| Formula | Space group | System | Method | Enthalpy of solution of Mg substituting for Al [eV] | Solution energy of Mg on the Al site at saturation [eV] | Mg_Al defect relaxation volume ΔV_rel [Å^3] |
|---|---|---|---|---|---|---|
| Hf3AlC | Cmcm | dilute Mg solute | DFT-PBEsol | 0.73 | 0.73 | 3.9 |